Q: What does DFT (PBE) give for a neutral vacancy on the C sublattice (VC) (site 2 of 3) in C$_{7}$Si (P$\bar{4}$2m) (-1% biaxial strain in the (001) plane, 32-atom supercell)?
A: The average outward relaxation of the first-neighbor shell around the defect is 0.037 angstrom and the maximum host-atom displacement Δr$_{max}$ is 0.248 angstrom.

Q: What does DFT (PBE) give for a neutral vacancy on the Ta sublattice (VTa) in O$_{8}$ScSi$_{2}$Ta (I$\bar{4}$m2) (cell size N$_{atoms}$ = 48)?
A: The average outward relaxation of the first-neighbor shell around the defect is 0.200 angstrom and the maximum host-atom displacement Δr$_{max}$ is 0.325 angstrom.

Q: What does r2SCAN meta-GGA give for a neutral vacancy on the O sublattice (VO) in cubic perovskite BaMoO$_{3}$ (cell size N$_{atoms}$ = 40) (remark: doubtful: the cell's symmetry or starting geometry may have kept it from a lower structure)?
A: The average outward relaxation of the first-neighbor shell around the defect is 0.020 angstrom and the maximum host-atom displacement Δr$_{max}$ is 0.033 angstrom.

Task: estimate the DFT (PBEsol) result for neutral antisite Au on the P sublattice (AuP) in AuLi$_{2}$P (P$\bar{3}$m1) (biaxially strained by +1.2% in the (0001) plane (ordered-cell indices), supercell of 72 atoms).
Answer: average outward relaxation of the first-neighbor shell around the defect 0.058 angstrom and maximum host-atom displacement Δr$_{max}$ 0.217 angstrom

Task: estimate the DFT (PBE) result for neutral antisite Ga on the Sb sublattice (GaSb) in GaSb (gallium antimonide) (cell size N$_{atoms}$ = 32).
Answer: average outward relaxation of the first-neighbor shell around the defect -0.175 angstrom and maximum host-atom displacement Δr$_{max}$ 0.175 angstrom

Q: What does DFT (PBEsol) give for neutral antisite Cu on the In sublattice (CuIn) in AlCu$_{2}$InO$_{4}$ (P$\bar{3}$m1) (cell size N$_{atoms}$ = 32)?
A: The average outward relaxation of the first-neighbor shell around the defect is -0.085 angstrom and the maximum host-atom displacement Δr$_{max}$ is 0.087 angstrom.

Task: estimate the r2SCAN meta-GGA result for a neutral vacancy on the Ag sublattice (VAg) in chlorargyrite (silver chloride) (cell size N$_{atoms}$ = 32).
Answer: average outward relaxation of the first-neighbor shell around the defect 0.079 angstrom and maximum host-atom displacement Δr$_{max}$ 0.079 angstrom

Q: What does r2SCAN meta-GGA give for a neutral vacancy on the Co sublattice (VCo) in Co$_{2}$NiSi$_{6}$ (C2/m) (cell size N$_{atoms}$ = 36)?
A: The average outward relaxation of the first-neighbor shell around the defect is -0.043 angstrom and the maximum host-atom displacement Δr$_{max}$ is 0.088 angstrom.

Q: What does DFT (PBEsol) give for a neutral vacancy on the In sublattice (VIn) (next to 2 P and 2 Sb) in AsIn$_{4}$P$_{2}$Sb (P$\bar{4}$m2) (-0.75% biaxial strain in the (001) plane, 32-atom supercell)?
A: The average outward relaxation of the first-neighbor shell around the defect is -0.460 angstrom and the maximum host-atom displacement Δr$_{max}$ is 0.630 angstrom.

Task: estimate the PBE+D3(BJ) result for neutral antisite S on the Mo sublattice (SMo) (next to 6 S) in Mo$_{2}$S$_{3}$Se (P3m1) (cell size N$_{atoms}$ = 24).
Answer: average outward relaxation of the first-neighbor shell around the defect 0.036 angstrom and maximum host-atom displacement Δr$_{max}$ 0.136 angstrom

Task: estimate the DFT (PBEsol) result for a neutral Mg-on-Zn antisite (site 1 of 2) in MgZnO2 (P3m1) (32-atom cell).
Answer: average outward relaxation of the first-neighbor shell around the defect -0.011 angstrom and maximum host-atom displacement Δr$_{max}$ 0.040 angstrom

Q: What does rVV10 give for neutral antisite Pd on the Se sublattice (PdSe) in orthorhombic palladium diselenide (cell size N$_{atoms}$ = 24)?
A: The average outward relaxation of the first-neighbor shell around the defect is 0.034 angstrom and the maximum host-atom displacement Δr$_{max}$ is 0.159 angstrom.

Q: What does r2SCAN meta-GGA give for neutral antisite Hf on the Ti sublattice (HfTi) in HfN$_{4}$NbTi$_{2}$ (P$\bar{1}$) (cell size N$_{atoms}$ = 32)?
A: The average outward relaxation of the first-neighbor shell around the defect is 0.029 angstrom and the maximum host-atom displacement Δr$_{max}$ is 0.118 angstrom.

Task: estimate the DFT (PBEsol) result for a neutral P-on-Ga antisite in GaAl2P3 (P3m1) (24-atom cell).
Answer: average outward relaxation of the first-neighbor shell around the defect 0.011 angstrom and maximum host-atom displacement Δr$_{max}$ 0.032 angstrom

Q: What does DFT (PBEsol) give for a neutral vacancy on the Ca sublattice (VCa) in CaNi$_{2}$P$_{2}$ (I4/mmm) (cell size N$_{atoms}$ = 25)?
A: The average outward relaxation of the first-neighbor shell around the defect is -0.011 angstrom and the maximum host-atom displacement Δr$_{max}$ is 0.026 angstrom.

Q: What does DFT (PBEsol) give for a neutral vacancy on the Hf sublattice (VHf) (next to 6 C) in C$_{2}$Hf$_{5}$N$_{3}$ (C2/m) (cell size N$_{atoms}$ = 30)?
A: The average outward relaxation of the first-neighbor shell around the defect is 0.099 angstrom and the maximum host-atom displacement Δr$_{max}$ is 0.099 angstrom.